Simulation summary

## Ga2AsN (P-4m2, No. 115)
GGA-PBE results
ΔE_mix vs. F-43m GaAs and F-43m GaN: 318.5 meV per atom